Compound  Space group  Method  net spin moment [Bohr magnetons per atom]
Ni2O2·H2O  P-1  r2SCAN+U+rVV10  0.0